Ta$_3$MnLi$_2$O$_8$ (space group #160) | GGA-PBE | D(E) averaged from about 0.4 eV below to about 0.4 eV above E$_F$ 0.287 states/eV per atom | DOS spin polarization near E$_F$ 6.34 % | max. atomic spin moment m$_s$ 3.924 Bohr magnetons
Li2VSe2 (space group P-4m2), spins ferromagnetic | GGA-PBEsol | D(E) averaged from about 0.4 eV below to about 0.4 eV above E$_F$ 0.442 states/eV per atom | DOS spin polarization near E$_F$ 87.29 % | max. atomic spin moment m$_s$ 2.483 Bohr magnetons
Te (space group Cmmm) | PBE+D3 | D(E) averaged from about 0.4 eV below to about 0.4 eV above E$_F$ 0.590 states/eV per atom | total-energy difference E − E_P3121 27.05 meV/atom
Al$_8$NAs$_4$Sb$_3$ (space group #156) | DFT-LDA | D(E) averaged from about 0.4 eV below to about 0.4 eV above E$_F$ 0.085 states/eV per atom
HfNbSi (space group Pnma) | GGA-PBE | D(E) averaged from about 0.4 eV below to about 0.4 eV above E$_F$ 0.518 states/eV per atom
W$_2$Ta$_2$S$_5$Se$_3$ (space group #8), +4.5% (100) biaxial strain, out-of-plane dimension fixed | optB88-vdW | D(E) averaged from about 0.4 eV below to about 0.4 eV above E$_F$ 0.395 states/eV per atom | strain energy 58.37 meV/atom | mean in-plane stress σ$_∥$ (positive = tensile) 9.399 GPa
Ni$_2$CdO$_4$ (space group #227), nonmagnetic calculation | PBE+U (remark: doubtful) | D(E) averaged from about 0.4 eV below to about 0.4 eV above E$_F$ 0.771 states/eV per atom
Si6Ge3CSn2 (space group Cm), -2.25% biaxial strain in the (001) plane | GGA-PBEsol | D(E) averaged from about 0.4 eV below to about 0.4 eV above E$_F$ 0.138 states/eV per atom
VNb$_5$Ta$_2$N$_8$ (space group #156), under 12 GPa | revPBE | D(E) averaged from about 0.4 eV below to about 0.4 eV above E$_F$ 0.367 states/eV per atom
Pt3Sn7 (space group Im-3m) | revTPSS | D(E) averaged from about 0.4 eV below to about 0.4 eV above E$_F$ 0.432 states/eV per atom
Ni$_3$RuSi$_8$ (space group #65), (001) plane strained biaxially by -1% | GGA-PBEsol | D(E) averaged from about 0.4 eV below to about 0.4 eV above E$_F$ 0.236 states/eV per atom | strain energy 2.302 meV/atom | mean in-plane stress σ$_∥$ (positive = tensile) -2.794 GPa
MoZr$_2$N$_3$ (space group #139) | GGA-PBEsol | D(E) averaged from about 0.4 eV below to about 0.4 eV above E$_F$ 0.462 states/eV per atom